DFT results

At the rev-vdW-DF2 level, Mg2In (I4/mmm) (remark: without LO-TO splitting) shows an ω_max(Γ) of 210 cm-1.